Simulation summary

With r2SCAN, we obtain for the (10-2) AlCu5Pd4 surface (space group P-1) a surface energy per unit area of 1.6 J m⁻².

Calculations on the (112) surface of Nb5Si3 (space group I4/mcm) with r2SCAN yield a surface energy per unit area of 2.4 J m⁻².

Calculations on BeZnSi2N4 (space group P2_1) with HSE06 yield a volume per atom of 9 Å3/atom.

Calculations on PaInO4 (space group I4_1/amd) with r2SCAN yield a formation energy of -3.0 eV per atom.